{"formula": "YSiSe3", "sg": "P2_1/c", "xc": "r2SCAN", "remark": "has imaginary modes", "electronic part of the relative permittivity (εel)": 7.33, "refraction index": 2.71, "birefringence": 0.049, "reflectance in the transparent region below the gap": 0.212, "electronic polarizability [Å³ per formula unit]": 19.9, "highest polar LO phonon frequency [1/cm]": 462}
{"formula": "LiInMo3O8", "sg": "P3m1", "xc": "r²SCAN+U", "εs": 13}
{"formula": "SrCaZnAsP", "sg": "Cmc2_1", "case": "hole transport", "xc": "HSE06+SOC", "(PF/τ)_max (300 K, abs(S) ≥ 100 μV/K) [×10¹⁰ W/(m K² s)]": 4.9, "(PF/τ)_max (600 K, abs(S) ≥ 100 μV/K) [×10¹⁰ W/(m K² s)]": 17}
{"formula": "rhombohedral Ni3S2", "xc": "r2SCAN", "ħω_ph at 50% of cumulative ρ(77 K) [meV]": 19}
{"formula": "AgI", "sg": "P6_3mc", "xc": "r²SCAN+rVV10", "mean on-site force constant Φii of Ag [N/m]": 39, "mean on-site force constant Φii of I [N/m]": 60}
{"formula": "Mg3PtO2(BO3)2", "sg": "C2/m", "xc": "r2SCAN", "u_rms(Mg) along a at 298 K [Å]": 0.073, "rms vibrational amplitude of Mg in the b direction at 298 K [Å]": 0.073, "rms vibrational amplitude of magnesium in the c direction at 298 K [Å]": 0.069, "u_rms(Pt) along a at 298 K [Å]": 0.050, "rms vibrational amplitude of Pt in the b direction at 298 K [Å]": 0.048, "rms vibrational amplitude of platinum in the c direction at 298 K [Å]": 0.049}
{"formula": "SrMg2Cu2Ge2", "sg": "R-3m", "xc": "r2SCAN", "intrinsic resistivity at 300 K [micro-ohm cm]": 19}
{"formula": "PdIn6Ga2O8", "sg": "Fm-3m", "case": "at 600 K", "xc": "r2SCAN", "cubic-to-harmonic force ratio in percent at classical thermal displacements": 23, "percent of heat-carrying phonon scattering due to four-phonon processes": 12, "percentage of lattice thermal conductivity from wave-like tunnelling": 9}
{"formula": "CdAl2Cl8", "sg": "Pc", "xc": "r²SCAN+rVV10", "shortest Al–Cl bond length [Å]": 2.08, "shortest Cd–Cl bond length [Å]": 2.60}
{"formula": "Na5Tm4Si4O16F", "sg": "I-4", "case": "at 300 K", "xc": "r2SCAN", "a-axis lattice thermal conductivity [W/m-K]": 1.7, "κ_lat (b axis) [W/m-K]": 1.7, "lattice thermal conductivity κl in the c direction [W/m-K]": 2.4}
{"formula": "Ca3MoO6", "sg": "R-3", "xc": "r2SCAN", "rms vibrational amplitude of calcium in the c direction at 298 K [Å]": 0.083, "rms thermal displacement of Ca atoms normal to the c axis at 298 K [Å]": 0.076, "rms vibrational amplitude of molybdenum in the c direction at 298 K [Å]": 0.067, "rms thermal displacement of Mo atoms normal to the c axis at 298 K [Å]": 0.064, "rms vibrational amplitude of oxygen in the c direction at 298 K [Å]": 0.088, "rms thermal displacement of O atoms normal to the c axis at 298 K [Å]": 0.082}
{"formula": "Ni2ZrSb", "sg": "P6_3/mmc", "xc": "r2SCAN", "remark": "without LO-TO splitting", "ω_max(Γ) [1/cm]": 231}
{"formula": "SrZr4N6", "sg": "Cmcm", "case": "at 600 K", "xc": "r2SCAN", "a-axis lattice thermal conductivity [W/m-K]": 8.3, "κ_lat (b axis) [W/m-K]": 4.5, "lattice thermal conductivity κl in the c direction [W/m-K]": 3.6}
{"formula": "W2MoSe4S2", "sg": "P3m1", "xc": "r²SCAN+rVV10 and r²SCAN", "band center of the strongest IR absorption [1/cm]": 291, "integrated intensity of the strongest infrared absorption band [km/mol]": 91.7, "combined IR intensity of all vibrational modes [km/mol]": 134, "highest polar LO phonon frequency [1/cm]": 425}
{"formula": "Sr3Sc2O6", "sg": "I4/mmm", "xc": "r2SCAN", "band center of the strongest IR absorption [1/cm]": 314, "integrated intensity of the strongest infrared absorption band [km/mol]": 2738, "combined IR intensity of all vibrational modes [km/mol]": 9042, "highest polar LO phonon frequency [1/cm]": 732}
{"formula": "In2Te3", "sg": "Cc", "xc": "r²SCAN+rVV10 and r²SCAN", "remark": "signs depend on the cell's orientation", "piezoelectric tensor component e11 [C/m2]": 0.10, "piezoelectric tensor component e12 [C/m2]": 0.05, "piezoelectric tensor component e13 [C/m2]": 0.03, "piezoelectric tensor component e15 [C/m2]": 0.15, "piezoelectric tensor component e24 [C/m2]": 0.17, "piezoelectric tensor component e26 [C/m2]": 0.01}
{"formula": "MgZnO2", "sg": "Pmc2_1", "case": "Zn 2p3/2 level", "xc": "HSE06", "binding energy EB (E_VBM = 0) [eV]": 1016.12}
{"formula": "BiMg2ScO6", "sg": "R3", "xc": "r2SCAN", "Bi RMS displacement per axis at 0 K [Å]": 0.026, "Mg RMS displacement per axis at 0 K [Å]": 0.050, "Sc RMS displacement per axis at 0 K [Å]": 0.040, "O RMS displacement per axis at 0 K [Å]": 0.054}
{"formula": "NaCu2NbS4", "sg": "Ama2", "case": "conduction electrons", "xc": "r²SCAN+SOC", "Seebeck coefficient S at T = 900 K and doping concentration 1e+18 cm⁻³ [uV/K]": -758, "Seebeck coefficient S at T = 900 K and doping concentration 1e+19 cm⁻³ [uV/K]": -559, "Seebeck coefficient S at T = 900 K and doping concentration 1e+20 cm⁻³ [uV/K]": -361, "Seebeck coefficient S at T = 900 K and doping concentration 1e+21 cm⁻³ [uV/K]": -166}
{"formula": "BaMn2Sn2", "sg": "I4/mmm", "xc": "r2SCAN", "rms vibrational amplitude of barium in the c direction at 298 K [Å]": 0.107, "rms thermal displacement of Ba atoms normal to the c axis at 298 K [Å]": 0.095, "rms vibrational amplitude of manganese in the c direction at 298 K [Å]": 0.097, "rms thermal displacement of Mn atoms normal to the c axis at 298 K [Å]": 0.119, "rms vibrational amplitude of tin in the c direction at 298 K [Å]": 0.101, "rms thermal displacement of Sn atoms normal to the c axis at 298 K [Å]": 0.103}
{"formula": "Sr3BiAs", "sg": "Pmmn", "xc": "r²SCAN+rVV10", "ΔEf [eV/atom]": -1.2}
{"formula": "CuGaTe2", "sg": "R3m", "case": "at 300 K", "xc": "r²SCAN+rVV10", "cutoff frequency for 50% of the phonon heat transport in 100 nm grains [1/cm]": 50, "cutoff frequency for 90% of the phonon heat transport in 100 nm grains [1/cm]": 92}
{"formula": "YNi12B6", "sg": "R-3m", "xc": "r2SCAN", "plasma frequency [eV]": 3.3, "square root of the mean-square Fermi velocity [×10⁶ m/s]": 0.30, "logarithmic average phonon frequency ω_log [meV]": 26, "root-mean-square phonon energy ħω_2 weighted by electron–phonon coupling [meV]": 35, "λ⟨ω²⟩ [meV²]": 320, "phonon energy at which the cumulative electron-phonon coupling λ(ω) reaches half its total [meV]": 25}
{"formula": "CuIn4SbS8", "sg": "R3m", "case": "conduction electrons", "xc": "HSE06+SOC", "peak relaxation-time-normalized power factor at room temperature [×10¹⁰ W/(m K² s)]": 1.8, "peak relaxation-time-normalized power factor at 600 K [×10¹⁰ W/(m K² s)]": 4.8, "peak relaxation-time-normalized power factor at 900 K [×10¹⁰ W/(m K² s)]": 8.4}
{"formula": "Sr6YAl(BO3)6", "sg": "R-3", "xc": "r2SCAN", "electronic part of the relative permittivity (εel)": 3.01, "ionic dielectric constant": 7.20, "refraction index": 1.74, "birefringence": 0.015, "reflectance in the transparent region below the gap": 0.072, "electronic polarizability [Å³ per formula unit]": 37.2}
{"formula": "SiTe2", "sg": "P2_1/c", "case": "conduction electrons", "xc": "HSE06+SOC", "Seebeck coefficient S at room temperature and doping concentration 1e+18 cm⁻³ [uV/K]": -457, "Seebeck coefficient S at room temperature and doping concentration 1e+19 cm⁻³ [uV/K]": -263, "Seebeck coefficient S at room temperature and doping concentration 1e+20 cm⁻³ [uV/K]": -98, "Seebeck coefficient S at room temperature and doping concentration 1e+21 cm⁻³ [uV/K]": -29}
{"formula": "SrIn2P2", "sg": "R-3m", "case": "conduction electrons", "xc": "r²SCAN+SOC", "remark": "The undoped crystal's own electrons and holes change the coefficient by 10 μV/K or more up to 10¹⁸ per cm³ at 900 K, and the second set's often at heavier doping and lower temperature too. Those values hang on the gap, and on giving electrons and holes the same relaxation time. r2SCAN usually makes a gap too narrow. HSE06 gives these bands a gap of 0.95 eV", "Seebeck coefficient S at T = 900 K and doping concentration 1e+18 cm⁻³ [uV/K]": -516, "Seebeck coefficient S at T = 900 K and doping concentration 1e+19 cm⁻³ [uV/K]": -387, "Seebeck coefficient S at T = 900 K and doping concentration 1e+20 cm⁻³ [uV/K]": -266, "Seebeck coefficient S at T = 900 K and doping concentration 1e+21 cm⁻³ [uV/K]": -138}
{"formula": "chalcopyrite InGaP2", "observed": "Ga0.5In0.5P (R3m): zone-centre LO phonon 380 cm⁻¹ (film, GaP-like LO mode, spontaneously ordered alloy, approximate, Raman scattering)", "xc": "r2SCAN", "band center of the strongest IR absorption [1/cm]": 331, "integrated intensity of the strongest infrared absorption band [km/mol]": 507, "combined IR intensity of all vibrational modes [km/mol]": 1460, "highest polar LO phonon frequency [1/cm]": 385}
{"formula": "rock salt GeSe", "sg": "Fm-3m", "xc": "r²SCAN+SOC", "remark": "The undoped crystal's own electrons and holes change the coefficient by 10 μV/K or more up to 10¹⁸ per cm³ at 300 K, up to 10¹⁹ at 600 K and up to 10¹⁹ at 900 K, and the second set's often at heavier doping and lower temperature too. Those values hang on the gap, and on giving electrons and holes the same relaxation time. r2SCAN usually makes a gap too narrow. HSE06 gives these bands a gap of 0.14 eV", "Seebeck coefficient at zero doping and T = 300 K [uV/K]": 58, "Seebeck coefficient at zero doping and T = 600 K [uV/K]": 41, "Seebeck coefficient at zero doping and T = 900 K [uV/K]": 28}
{"formula": "Hg2CdTe3", "sg": "Cc", "xc": "r²SCAN+rVV10", "atomic volume [Å³ per atom]": 35}
{"formula": "Cd2SnGeP4", "sg": "I-4", "case": "electrons", "xc": "HSE06+SOC", "Seebeck coefficient S at T = 600 K and doping concentration 1e+18 cm⁻³ [uV/K]": -298, "Seebeck coefficient S at T = 600 K and doping concentration 1e+19 cm⁻³ [uV/K]": -128, "Seebeck coefficient S at T = 600 K and doping concentration 1e+20 cm⁻³ [uV/K]": -76}
{"formula": "CaAsP", "sg": "Pm", "case": "at 300 K", "xc": "r2SCAN", "a-axis lattice thermal conductivity [W/m-K]": 2.8, "κ_lat (b axis) [W/m-K]": 7.3, "lattice thermal conductivity κl in the c direction [W/m-K]": 2.6}